| compound | system | theory | remark | infrared intensity (per cell, field normal to the surface) [km/mol] |
|---|---|---|---|---|
| amorphous InGaZnO4 with 6.9 OH per nm² | band of the bend of OH bonded to Ga and In (the highest in wavenumber of 4 such; one mode per cell) at the reacting site before the step O-SiH2(NEt2)* + H2O → O-SiH2(OH)* + HNEt2 (earlier: SiH2(NEt2)2 binds at O-H and loses NEt2 as HNEt2), 1.2 nm² cell | DFT (PBEsol) | not checked against measurements; one small patch, and a learned potential made the glass | 17 |
| hydroxyl-terminated α-Al2O3(0001) (15.3 μ-OH/nm²) | band of the C-H stretch of CH bonded to two C and Ru (5 modes per cell) at the reacting site after the step O-H* + RuCp2 → O-Ru(C5H5)* + CpH, 1.4 nm² cell | r²SCAN+rVV10 | not checked against measurements; the product may have lower forms | 4.7 |
| bare α-quartz SiO2(0001), closed by siloxane bridges | band of the rock of CH3 bonded to C (mixed with the C-C stretch of CH3 bonded to C; the higher in wavenumber of 2 such; 4 modes per cell) at the reacting site after the step Hf(NEtMe)4 → Hf(NEtMe)3* + NEtMe*, 1.4 nm² cell | r²SCAN+rVV10 | not checked against measurements; the product may have lower forms | 3.9 |
| Si(100)-(2×1), with one OH and one H on each dimer, and every OH on the same side of the row | band of the N-C stretch of CH3 bonded to N (mixed with the N-C stretch of CH2 bonded to C and N; C-C stretch of CH3 bonded to C; the higher in wavenumber of 2 such; one mode per cell) at the reacting site after the step O-H* + Hf(NEtMe)4 → O-Hf(NEtMe)3* + HNEtMe, 1.2 nm² cell | r²SCAN+rVV10 | not checked against measurements; the product may have lower forms | 19 |